We ran DFT-LDA on the (0001) facet of ε-elemental manganese (slab thickness = 8.0 Å) (remark: doubtful) and found that its density of states within about 0.2 eV of the Fermi level is 0.957 states/eV per atom. When a sheet of TiPtSe2Te2 (Pm) (1 layer) is calculated with r2SCAN+rVV10, the density of states within about 0.2 eV of the Fermi level is 0.260 states/eV per atom. When the (010) facet of ordered W0.5Mo0.5 (Cmme) (slab thickness = 4.4 Å) is calculated with DFT (r2SCAN), the density of states within about 0.2 eV of the Fermi level is 0.892 states/eV per atom. When the (010) facet of LiBi2 (Cmcm) (slab thickness = 15.3 Å) is calculated with rVV10, the density of states within about 0.2 eV of the Fermi level is 0.441 states/eV per atom.